Calculations on a random mixed crystal of Ti0.125Zr0.875O2 (No. 14) with r²SCAN yield a mean atomic volume of 11.6 Å³/atom. Calculations on the (011) surface plane of nickel(II) chromate (NiCrO4) (No. 63) (4 O termination above Cr) with r²SCAN+U yield a surface energy γ of 0.60 J/m². Calculations on a (01-12)-oriented FeIn(BO3)2 surface (No. 148) (half a layer of B2O2 termination above 2 O) with r²SCAN+U yield a surface energy γ of 1.06 J/m². With r²SCAN with HSE06 band edges, we obtain for a Li_Mg center in Cu2MgSiSeS3 (No. 8) (growth conditions giving the lowest defect formation energy) a defect formation enthalpy with the Fermi energy at midgap of -0.41 eV. With r²SCAN, we obtain for a (010)-oriented orthorhombic Ag3Sn surface (half a layer of AgSn termination above 2 Ag) a displacement of surface silver atoms away from the middle of the slab of -0.23 Å and a displacement of surface tin atoms away from the middle of the slab of -0.05 Å. Calculations on a (101)-oriented U2SbN2 surface (No. 139) (U termination above N) with r²SCAN yield a surface energy γ of 1.21 J/m². With HSE, we obtain for a v_O center in C16H17N3O4 (No. 2) (2i position, fractional coordinates 0.39, 0.95, 0.74) an ε(0/+) − Ev of 0.05 eV and an Ec − ε(0/+) of 2.54 eV. Calculations on a N_O center in Zn4P6ON12 (No. 217) with r²SCAN with HSE06 band edges (remark: further charges may be stable) yield an ε(-/0) − Ev of 0.99 eV and an Ec − ε(-/0) of 3.64 eV.